According to BEEF-vdW on rev-vdW-DF2 geometries, an ordered monolayer of the amine C18H39N (R-NH2 → RNH2*, R = octadecyl) on pristine MgO(100) (3.25 molecules per nm², 2 per cell) (remark: not checked against measurements) has a reaction energy per molecule relative to the uncoated surface and gas-phase molecules (negative = favorable) of -1.62 eV.
According to PBEsol on r2SCAN geometries, the point defect Na_i in tantalum mononitride [No. 187] (remark: not checked against measurements; a structure wasn't relaxed in its final electronic state) has a solution energy of Na relative to bulk Na of 11.04 eV.
According to RPBE//r2SCAN+rVV10, the etch step (*O)SiF3 + HF(g) + NH3(g) → *OH + NH3(g) + SiF4(g) (HF breaking the last Si-O back bond, with NH3 as the proton's relay; once the site has reacted with 1 HF) on amorphous SiO2 surface with 4.1 OH nm⁻² (at a site where one Si atom starts bonded to F at 1.56, F at 1.57, F at 1.57, O at 1.59 Å, 1.45 nm² cell) (remark: r2SCAN+rVV10 missed its lab check on barriers; a barrierless path may exist; a better way to the gas may need less; a higher saddle may lie on the way; one patch of a glass that a learned potential made; one site of one small amorphous model; the saddle covers only a later part of the step; the surface is metastable, as it has a lower form) has an overall barrier including desorption (largest rise from any state to a later one) of 0.65 eV.
According to r2SCAN-D4/SMD//B3LYP-D4, Ge–Si bond oxidation by aqueous H2O2/HCl in the GeH(OH)2-SiH3 cluster model of SiGe (3 further explicit waters, etchant at 1 mol/L, its parts already together, multistep oxidation) (remark: this method missed its lab check; in ωB97M-V/SMD it lies below a neighboring minimum, so is no barrier from that side) has a ΔG(separated reactants → TS1) for Si-O formation with 2 H transfers at 25 °C of 43.6 kJ mol⁻¹.
At the HSE06 on r2SCAN geometries level, an O atom (bonded to 1 In and 3 Zn; 3.50 Å from the defect) at an O vacancy holding two H (charge +2; as one H on metal and a hydroxyl; the missing O was bonded to 1 In and 3 Zn; nearest metals Zn at 1.9 Å, Zn at 2.0 Å, In at 2.2 Å, Zn at 2.2 Å and Zn at 2.8 Å) in amorphous In-Zn oxide (In:Zn = 1:2) (remark: such values missed their lab check; a learned potential made the glass) shows a NQCC C_Q for ¹⁷O of 1.72 MHz.
At the binary-encounter-Bethe (BEB) theory on Hartree-Fock orbitals with an ωB97M-V threshold level, gaseous AsMe2(OSiMe3) (name: dimethyl(trimethylsiloxy)arsine) (remark: not checked against measurements) shows a σ_ion (total, electron impact, 10 eV) of 0.299 Å², a σ_ion (total, electron impact, 12 eV) of 0.892 Å², a σ_ion (total, electron impact, 15 eV) of 2.56 Å², a σ_ion (total, electron impact, 20 eV) of 7.73 Å², a σ_ion (total, electron impact, 30 eV) of 15.2 Å² and a σ_ion (total, electron impact, 50 eV) of 21.2 Å².
At the hybrid DFT (HSE06) level, oxygen vacancy near the Al2O3/In0.5Ga0.5As(110) interface (4.2 Å into the amorphous Al2O3 from interface 2, the lower (110) face of In0.5Ga0.5As against Al2O3, at a site bonded to 3 Al) (remark: one site in one model; one charge is only metastable; includes a wider rearrangement of the stack; a lower structure may be missing; this method missed its lab check) shows an ε(+2/+1) − E_VBM, In0.5Ga0.5As of 0.88 eV, a trap level (+2/+1) below EC of In0.5Ga0.5As of -0.36 eV, an ε(+2/+1) − E_VBM, a-Al2O3 of 4.38 eV, a separation between the amorphous Al2O3 conduction-band edge and the +2/+1 trap level, EC − Et of 1.06 eV, an ε(+2/0) − E_VBM, In0.5Ga0.5As of 0.65 eV and a trap level (+2/0) below EC of In0.5Ga0.5As of -0.13 eV.
At the hybrid DFT (HSE06) level, Mg_Al–Zr_Al in 2H-aluminium nitride (charge +1, spin 1/2, about Cs symmetry, nucleus: Zr with 5 N at 2.03 to 2.91 Å, part of the defect, 5.03 Å from the atom with the most spin) (remark: the isotropic part is numerically unsure by about 3 MHz; rough, as it's sensitive to the k-mesh; the isotropic part lacks core polarization) shows an a_iso(⁹¹Zr) of -4.56 MHz.
At the detailed balance with unit sticking on r2SCAN+rVV10//rev-vdW-DF2 level, Hf(CH3)2Cp2 adsorbed on Si-terminated HfSi(210) (axes b < c < a) (remark: the same calculation in rev-vdW-DF2 missed its lab check on binding energies) shows a log10 of the desorption rate constant in s⁻¹ at 200 °C of 3.8, a log10 of the desorption rate constant in s⁻¹ at 300 °C of 6.2 and a log10 of the desorption rate constant in s⁻¹ at 400 °C of 7.9.
According to hybrid DFT (HSE06), P on Si's site near the interface of SiO2 on Si(001) (model 3) (1.5 Å into the amorphous SiO2 from interface 2, at a site bonded to 4 O) (remark: one site in one model; this method missed its lab check) has an isotropic Si-29 hyperfine coupling constant of the atom with the largest spin density, charge state 0 of -636.8 MHz.
At the PBEsol ΔSCF on HSE06 geometries level, a Hf atom (bonded to 1 H at 1.99 Å and 7 O at 2.07 to 2.39 Å; bonded to the added H; 4.2 Å into the monoclinic HfO2 from the interface) at interstitial H (charge -1; 4.5 Å into the monoclinic HfO2 from the interface) in a stack of monoclinic HfO2(001) on amorphous SiO2 (remark: atoms' shifts narrowly missed their lab check; one small model of the interface; the frozen core made Hf's shifts 21% too large in test molecules) shows a Hf 4f core-level shift relative to the mean binding energy inside the defect-free monoclinic HfO2 of -0.44 eV, an initial-state contribution to the Hf 4f core-level shift relative to the average line inside defect-free monoclinic HfO2 of -0.33 eV and a final-state contribution to the Hf 4f core-level shift relative to the average line inside defect-free monoclinic HfO2 of -0.11 eV.
According to r2SCAN ΔSCF, an In atom (with a share of the trapped electrons; neighbours O at 2.10, 2.25, 2.25, 2.44 and 2.44 Å; nearest metal In at 2.78 Å; 3.85 Å from the defect) at interstitial H (charge -1; as a hydroxyl; nearest metals In at 2.7 Å, In at 2.7 Å, In at 2.9 Å, In at 3.3 Å and In at 3.3 Å) in amorphous oxide of In and Zn in the atomic ratio 5:1 (remark: not checked against measurements; a learned potential made the glass; metals trap two of the electrons, and in HSE06 such forms are almost never as stable as charge +1; includes a lasting rearrangement of the glass; without the cell's charged background, about 0.2 eV higher per unit of positive charge) has an In 3d core-level shift (CLS) from the mean In binding energy in the pristine film of -0.13 eV.
According to DFT (r2SCAN), a single O atom inserted into amorphous W50Si20N30 (mean over cells) (remark: not checked against measurements; an unconverged hop may be higher; a learned potential made the glass) has a zero-point correction to the activation energy of permeation (from triplet O2 gas) of 0.03 eV and a zero-point vibrational energy correction to the activation energy of diffusion of -0.02 eV.
According to r2SCAN-D4//ωB97X-D3(BJ), the gas-phase Nb(CH3O)5 + NH2 abstraction product complex before separation into Nb(CH3O)4(HCHO) and NH3 (doublet) (remark: not checked against measurements) has a ΔH(298 K) relative to separated reactants of -127.6 kJ mol⁻¹.
At the rev-vdW-DF2 level, the reaction SiH4* → SiH3* + H* on Ru/Si-terminated CsCl-type RuSi(110) precovered with 14.4 Si per nm² (0.97 nm² cell) (remark: this method missed its lab check on clean surfaces' barriers; the surface itself rearranges; it binds differently on the clean surface) shows a coverage-induced shift of the transition-state energy from its clean-surface value, both relative to the gas phase of 1.87 eV.
At the r2SCAN ΔSCF on r2SCAN+rVV10 geometries level, a C atom (in CH3O; bonded to 3 H and O) of the adsorbed product of the step MeOH → OMe* + H* (MeOH dissociates at a bond to H) on unfunctionalized (10-10) face of ZnO in the wurtzite structure (coverage 0.75 per nm²) (remark: the product may have lower forms) shows a C 1s core-level binding energy (CLBE, from the surface's pre-adsorption vacuum level, aligned to one measured peak) of 290.87 eV.